Calculated properties

HSE06 predicts that La15BiMo8O48 in Cm has a calculated VBM–CBM gap of 4.69 eV. r2SCAN gives Ga2CuPr in Cmcm (remark: 4f moments left out) a magnetization M of 0.00 μ_B/atom. r2SCAN predicts that Al3InSb4 in P-43m has a formation enthalpy of -0.26 eV atom⁻¹. a hydrogen-like model (on r2SCAN+rVV10's band mass) predicts that Sc on Ba's site in Ba4Bi2O in I4mm (remark: a hydrogen-like estimate) has an E_C − E_D (HSE06) of 0.01 eV and a min(E_T − E_V, E_C − E_T) for the deepest defect level in HSE06 of 0.01 eV. r2SCAN+rVV10 gives the (210) surface of Mn2VGe in Fm-3m a vacuum work function of 4.06 eV. r2SCANh predicts that CuKSe in P63/mmc has a magnetization M of 0.00 μ_B/atom. r2SCAN predicts that Al3Ag2Ba in P6/mmm has an average volume per atom of 21.6 A^3/atom. HSE06 gives Sc4O4Se3 in Amm2 a calculated minimum direct band gap of 1.38 eV. the study of a defect (r2SCAN+rVV10, along one configuration coordinate) gives a nitrogen-on-oxygen substitution in Al2Ca2O5 in Ima2 a HR factor of the defect of 17.3 and a RT width of the acceptor PL band of 0.73 eV. r2SCAN predicts that RuGaO4 in P21/c has a theoretical density of 6.29 g cm⁻³, an E_hull (compound itself excluded from the hull) of 5 meV/atom and an E_coh of 4.88 eV atom⁻¹. the study of doping limits (r2SCAN+rVV10, against HSE06's band edges) gives Al2Mg2Te2S3 in P-3m1 a depth of the n-type pinning level below the bottom of the conduction band of 0.454 eV and a p-type doping limit above the VBM of 1.25 eV. LDA predicts that the (111) surface of HfPd in Pm-3m has a specific surface energy of 1.97 J m-2. r2SCAN gives Th3Tb in Pm-3m an average volume per atom of 32.1 A^3/atom. r2SCAN gives NbNi2B2 in C2/m a formation enthalpy of -0.43 eV atom⁻¹. r2SCAN+U gives Ba7SnW16O48 in Cm (remark: the magnetic order is undecided) a maximum magnetic moment on an individual atom of 0.45 μ_B, a volume magnetization μ_0M of 0.17 T and a lowest energy among non-FM spin configurations, referenced to FM of 0.0 meV per magnetic atom. r2SCAN gives tetragonal Fe2B in I4/mcm a formation enthalpy of -0.24 eV atom⁻¹. Measurements on it find a formation enthalpy of -0.246 eV/atom (298 K). r2SCAN predicts that CuPt-ordered GaInP2 in R3m has an average volume per atom of 23.0 A^3/atom. r2SCAN gives PbGeB2O6 in R-3 a theoretical density of 5.97 g cm⁻³, an E_hull (compound itself excluded from the hull) of 17 meV/atom and an E_coh of 5.69 eV atom⁻¹. r2SCAN gives Nb16Ba3O23 in Cmmm a formation enthalpy of -2.63 eV atom⁻¹. r2SCAN+rVV10 gives GeI4 in P21/c a formation enthalpy of -0.29 eV atom⁻¹. In the lab, GeI4 (Pa-3) shows a formation enthalpy of -141.8 kJ/mol, or -0.2939 eV/atom (298 K). r2SCAN+rVV10 gives Sr3Ge2O7(001) in I4/mmm an ionization energy of 3.84 eV. r2SCAN gives Pb3Hf5B(10-10) in P63/mcm (remark: on (10−10), next to Hf) a r²SCAN barrier height ΔE‡ for dissociating adsorbed H2O of 0.45 eV and an E_TS(H2O dissociation, r²SCAN) of -0.509 eV. the study of a defect (r2SCAN+rVV10, against HSE06's band edges) predicts that an indium-on-silicon substitution in Ge4SiSe6 in Cc has a defect formation energy (DFE) with E_F at the center of the band gap, under defect-favoring growth conditions of 0.26 eV. r2SCAN+rVV10 gives Sn2AuRh in P-3m1 a formation enthalpy of -0.35 eV atom⁻¹.